Sc2CoGaGe in C2/m, monoclinic, -4.5% uniaxial strain parallel to [100] by r2SCAN → volume per atom 16.7 A^3/atom